With r2SCAN, we obtain for the indium-vacancy pair (In<sub>Be</sub>–Va<sub>Be</sub>) in wurtzite BeO (minimum-energy geometry along the jump path) (remark: a rival form or path lies close; not checked against measurements) a trace of the relaxation volume tensor for q = -1, E<sub>F</sub> at the VBM of 15.7 Å^3 and a trace of the relaxation volume tensor for q = -1, E<sub>F</sub> at the CBM of 7.8 Å^3.
With HSE06, we obtain for the nitrogen-zinc pair (N<sub>O</sub>–Zn<sub>Al</sub>) in sapphire (Al<sub>2</sub>O<sub>3</sub>) (lowest-energy configuration for each charge state) (remark: not checked against measurements) a trace of the relaxation volume tensor for q = -1, E<sub>F</sub> at the VBM of 7.9 Å^3 and a trace of the relaxation volume tensor for q = -1, E<sub>F</sub> at the CBM of -0.4 Å^3.
With DD-r2SCAN, we obtain for the bismuth–vacancy pair (Bi<sub>Ge</sub>–Va<sub>Ge</sub>) in diamond-cubic Ge (space group Fd-3m) (lowest-energy configuration for each charge state) (remark: the spin is unsure) a trace of the relaxation volume tensor for q = -1, E<sub>F</sub> at the VBM of -4.0 Å^3, a trace of the relaxation volume tensor for q = -1, E<sub>F</sub> at the CBM of -11.7 Å^3, a sensitivity of the defect formation energy to biaxial tensile strain in the (001) plane, charge state -1, electron chemical potential at the VBM of 24 meV/%, a dE_f/dε for uniaxial stress ∥ [110] (ε > 0 in tension, q = -1, E<sub>F</sub> = E<sub>VBM</sub>, min. over orientations) of 5 meV/% and a formation energy change per unit tensile strain under [110] uniaxial stress, highest value over orientations, q = -1, E<sub>F</sub> at the valence band maximum of 18 meV/%.
With DD-r2SCAN, we obtain for S on O's site next to Y on Hf's site in monoclinic HfO2 (space group P21/c) (in its lowest form at each charge) (remark: not checked against measurements) a trace of the relaxation volume tensor for q = -1, E<sub>F</sub> at the VBM of 9.5 Å^3, a trace of the relaxation volume tensor for q = -1, E<sub>F</sub> at the CBM of 8.3 Å^3, a sensitivity of the defect formation energy to biaxial tensile strain in the (001) plane, charge state -1, electron chemical potential at the VBM of -442 meV/% and a dE_f/dε (uniaxial stress ∥ [100], tensile ε > 0, q = -1, E<sub>F</sub> = E<sub>VBM</sub>) of -83 meV/%.